Calculated properties

Compound  Space group  Case  Theory  Calculated energy gap [eV]
Cu4Zn3  #12  -  r2SCAN  0.0
V2Mo2Al3(0001)  #166  6.1 Å film  PBEsol  0.0
Co2Ga2Ge  #164  -  HISS+SOC  0.0
Ba2HfOS3  #71  -  HSEsol  2.5
YCuP(11-20)  #187  11.7 Å film  HISS  0.0
Ta5W4Co  #123  -  HSE12s  0.0
MgZrRhIn(110)  #216  4.6 Å film  HSE06  0.0
TaOsSb  #216  -  HSE06  1.2
LuScInF7  #71  -  PBEsol  4.0
CdHgOSe  Pca21  (100) surface, 13.4 Å film  HSE12s+SOC  0.9
scheelite-type ZrGeO4(101)  -  13.3 Å film  TASK  4.8
ScMo2Al4  I4/mmm  -  SG4  0.0
Pb3ZrTiSnO9  #8  -  LAK  3.2
ZrAgAl(11-20)  #194  9.1 Å film  HSE06  0.0
Ba2Pt  -  (11-20) film, about 9 Å thick, with Co for the outermost Pt  vdW-DF3-opt2  0.0
CaZn2Al2  -  (100) film, about 8 Å thick  r2SCAN  0.0
K2NaIrH6  #225  -  LDA  2.3
ordered Ge0.5Si0.5C(100)  #40  7.9 Å film  HSE06  0.4
Pb8S4TeSe3  -  sheet  PBEsol  1.2
Ga2AlInTe2S2  #8  -  GW (G0W0@PBEsol)  1.1
LiSrBi  P4/nmm  (100) surface, 7.2 Å film  HSE06  0.9
MgZnSiGeO6  #8  -  r2SCAN  3.6
YAlO3  Pmc21  (110) surface, 11.8 Å film  r2SCAN  4.3
YScO4  #8  -  vdW-DF3-opt1  3.6